First-principles data

[SevenNet-l3i5 (machine-learned potential)] CoCr6N2Ru (P4/mmm): lowest optical phonon at the zone centre (negative if imaginary) = -88.92 cm⁻¹
[PBEsol] N3Ti2Zr (I4/mmm), (001) in-plane biaxial strain of +1%: lowest optical phonon at the zone centre (negative if imaginary) = 188.1 cm⁻¹
[PBE+D3(BJ)] zirconium diselenide (ZrSe2) (P-3m1), -3% uniaxial strain parallel to [11-20]: lowest optical phonon at the zone centre (negative if imaginary) = 111.0 cm⁻¹
[PET-MAD-S 1.6+D3(BJ) (machine-learned potential)] zinc metastannate (ZnSnO3) (R3m), (0001) in-plane biaxial strain of +1.2%: lowest optical phonon at the zone centre (negative if imaginary) = 129.3 cm⁻¹